Computed values

[r2SCAN+rVV10] monoclinic Pb4AtI7 [No. 8]: mean distance from At to its 3 nearest neighbours = 3.300 Å, mean distance from I to its 3 nearest neighbours = 3.238 Å